formula  space group  system  functional  remark  result
bixbyite In2O3  Ia-3  Os on In's site, on the In site with 6 O neighbours at a mean 2.18 Å, net spin 3 μB at charge +2 and 2 μB at charge +1  r2SCAN meta-GGA  the host also self-traps holes; such energies were too low in their lab check  vertical transition energy for radiative hole capture, initial charge state +1 0.92 eV
wurtzite aluminium nitride  P6$_{3}$mc  Ca–vacancy complex ($\mathrm{Ca_{Al}}$–$\mathrm{V_{Al}}$), net spin 2 μB at charge +2 and 1 μB at charge +1  HSE06 hybrid DFT  the same atoms are lower as another defect; such energies were too low in their lab check  vertical emission energy for radiative electron capture at charge state +2 4.20 eV; E$_{abs}$ for hole photoemission to the valence band from q = +2 (vertical) 1.39 eV
monoclinic HfO2  P21/c  C on O's site next to La on Hf's site, on the O site with 4 Hf neighbours at a mean 2.20 Å, net spin 1 μB at charge 0 and 0 μB at charge -1  HSE06 hybrid DFT  such energies were too low in their lab check  vertical emission energy for radiative electron capture at charge state 0 1.36 eV; vertical optical ionization energy, electron to the conduction band, initial charge state -1 3.63 eV
α-aluminum(III) oxide  R$\bar{3}$c  Cu-for-Al substitution ($\mathrm{Cu_{Al}}$), net spin 1 μB at charge -1 and 0 μB at charge -2  r2SCAN meta-GGA  such energies were too low in their lab check  vertical emission energy for radiative electron capture at charge state -1 1.35 eV; vertical optical ionization energy, electron to the conduction band, initial charge state -2 4.41 eV; vertical transition energy for radiative hole capture, initial charge state -2 2.74 eV; E$_{abs}$ for hole photoemission to the valence band from q = -1 (vertical) 5.80 eV